strained cells' levels (r²SCAN, without spin-orbit coupling) predicts that pyrite-type magnesium ditelluride in Pa-3 (temperature: 600, bands: hse06, carriers: electrons, doping: 19) has an electrons' deformation potential of 2.2 eV.